Computed values

* copper zinc lead sulfide (Cu2ZnPbS4) [I-42m, #121]: PET-OMAD-S (machine-learned potential) Debye temperature from elastic wave velocities 260.4 K
* In4Al2P5As [Pmm2]: PET-MAD-S 1.6 (machine-learned potential) Debye temperature from elastic wave velocities 326.5 K
* ZnGeN2 [R-3m, #166]: PBE+D3 Debye temperature from elastic wave velocities 561.5 K
* Ni: DFT-PBE Debye temperature from elastic wave velocities 494.8 K; vs lab value: Debye temperature 375 K (fcc)
* L11 CoPt: EAM (force field) Debye temperature from elastic wave velocities 290.3 K
* ordered In0.8Al0.2P [Imm2, #44]: PET-OMat-S (machine-learned potential) Debye temperature from elastic wave velocities 321.4 K
* CuPt-ordered In0.5Ga0.5Sb: DFT-PBE (remark: doubtful) Debye temperature from elastic wave velocities 208.1 K
* NaGe2 [P-3m1]: DFT-PBEsol Debye temperature from elastic wave velocities 238.9 K
* AlB2-type YB2 [P6/mmm]: DFT-PBEsol Debye temperature from elastic wave velocities 801.6 K
* ordered Hf0.5Zr0.5N [P4/mmm, #123], keeping the HfTiN2 lattice: DFT-PBE Debye temperature from elastic wave velocities 629.5 K
* Y2InAlN4 [P2/m]: DFT-PBEsol Debye temperature from elastic wave velocities 543.9 K
* hafnium silicide (HfSi2) [Fddd, #70]: DFT-PBEsol Debye temperature from elastic wave velocities 481.2 K
* HgZn3S2Se2 [P3m1]: DFT-PBEsol Debye temperature from elastic wave velocities 249.6 K
* In3NPAs [P3m1, #156]: revPBE Debye temperature from elastic wave velocities 251.1 K
* SnSi3CGe3 [Cm]: MACE-MPA-0 (machine-learned potential) Debye temperature from elastic wave velocities 286.4 K
* magnesium copper cobalt oxide (MgCu2CoO4) [Pm, #6]: SevenNet-l3i5 (machine-learned potential) Debye temperature from elastic wave velocities 289.4 K